Calculated properties

reaction Ni(CO)4* → Ni(CO)3* + CO* on Al/Ni-terminated NiAl(110) precovered with 4.3 CO per nm², periodic surface cell of 0.94 square nanometres by r2SCAN+rVV10//rev-vdW-DF2 (remark: the same calculation in rev-vdW-DF2 missed its lab check on clean surfaces' barriers) → TS energy shift, covered minus clean surface, gas-referenced 0.04 eV
the reaction MoCp(CO)2(NO)* + H* → Mo(CO)2(NO)* + CpH* on Mo(110) precovered with 11.4 H per nm², 1.75 nm² cell by rev-vdW-DF2 (remark: this method missed its lab check on clean surfaces' barriers; only an estimate, as no saddle converged; the clean surface's cell may differ in width; the clean surface's value is doubtful) → TS energy shift, covered minus clean surface, gas-referenced 2.62 eV
surface reaction HCHO_ads → CH2_ads + O_ads on Ir(111) with 13.6 × 10¹⁴ cm⁻² of preadsorbed F, periodic surface cell of 1.03 square nanometres by optB88-vdW//rev-vdW-DF2 (remark: the same calculation in rev-vdW-DF2 missed its lab check on clean surfaces' barriers; the barrier may be too high, as the path starts above the reactants' lowest state; the clean surface's value is doubtful) → TS energy shift, covered minus clean surface, gas-referenced -0.11 eV
reaction Si2H6* → 2 SiH3* on Si-terminated NiSi2(111) precovered with 3.3 acac per nm², 1.54 nm² cell, acac: acetylacetonate by rev-vdW-DF2 (remark: this method missed its lab check on clean surfaces' barriers; the clean surface's cell may differ in width) → TS energy shift, covered minus clean surface, gas-referenced 0.55 eV
decomposition of N2H4* to NH2NH* + H* on the (0001) surface of ruthenium precovered with ethylbenzene at 1.3 molecules per square nanometer, 1.59 nm² cell, PhEt: ethylbenzene by r2SCAN+rVV10//rev-vdW-DF2 (remark: the same calculation in rev-vdW-DF2 missed its lab check on clean surfaces' barriers; the clean surface's cell may differ in width) → TS energy shift, covered minus clean surface, gas-referenced 0.38 eV
reaction TiCpCl* → TiCl* + (Cp)* on Si-terminated C54-TiSi2(111) precovered with 8.8 Si per nm², periodic surface cell of 1.36 square nanometres by rev-vdW-DF2 (remark: this method missed its lab check on clean surfaces' barriers; the saddle is mainly another motion than the bond's breaking; the clean surface's value is doubtful) → TS energy shift, covered minus clean surface, gas-referenced -0.12 eV
reaction Cu(dmap)2* → Cu(CH3N(CH3)CH2C(CH3)O)(dmap)* + H* on Al-terminated θ-CuAl2(001) precovered with 5.5 CH3 per nm², 1.83 nm² cell, dmap: 1-dimethylamino-2-propoxide by r2SCAN+rVV10//rev-vdW-DF2 (remark: the same calculation in rev-vdW-DF2 missed its lab check on clean surfaces' barriers; the surface itself rearranges; the layer rearranges into a higher form than its reference, and a lower one may exist; it binds differently on the clean surface) → TS energy shift, covered minus clean surface, gas-referenced 1.32 eV
reaction HCl* + O* → OH* + Cl* on Ni/Si-terminated NiSi(111) precovered with 10.4 O per nm², periodic surface cell of 1.16 square nanometres by rev-vdW-DF2 (remark: this method missed its lab check on clean surfaces' barriers; the layer has a lower arrangement that the search missed; the surface itself rearranges; the layer rearranges into a higher form than its reference, and a lower one may exist; the search may have missed a lower arrangement of the layer; may include a further rebuilding of the surface; it binds differently on the clean surface; the top lies below the separated reactants or products) → TS energy shift, covered minus clean surface, gas-referenced -0.38 eV
the reaction BH3* + Cl* → BH2* + HCl* on Rh(111) precovered with 6.0 Cl per nm², 1.01 nm² cell by r2SCAN+rVV10//rev-vdW-DF2 (remark: the same calculation in rev-vdW-DF2 missed its lab check on clean surfaces' barriers; the barrier may be too high, as the path starts above the reactants' lowest state; the layer rearranges into a higher form than its reference, and a lower one may exist; only an estimate, as no saddle converged; the slab's lower magnetic state isn't used; the clean surface's value is doubtful) → TS energy shift, covered minus clean surface, gas-referenced 0.90 eV
MoBr* dissociation into Mo* and Br* on O-precovered, Si-terminated tetragonal MoSi2(112) (12.1 O/nm²), periodic surface cell of 1.24 square nanometres by rev-vdW-DF2 (remark: this method missed its lab check on clean surfaces' barriers; the layer has a lower arrangement that the search missed; the surface itself rearranges; the layer rearranges into a higher form than its reference, and a lower one may exist; may include a further rebuilding of the surface) → TS energy shift, covered minus clean surface, gas-referenced 0.93 eV
the reaction SiH2Cl2* → SiH2Cl* + Cl* on Si-terminated CoSi2(111) precovered with 16.1 Si per nm², 1.12 nm² cell by RPBE//rev-vdW-DF2 (remark: the clean surface was searched harder than the layer; it binds differently on the clean surface) → TS energy shift, covered minus clean surface, gas-referenced -0.02 eV